Simulation summary

YSc2ZrS4 (space group P2/m, no. 10)
functional: DFT-r2SCAN
band centre from the Fermi level (filled shells, S 3p): -5.75 eV

Sr3GeN3 (space group R-3, no. 148)
functional: DFT-r2SCAN
bulk modulus: 70 GPa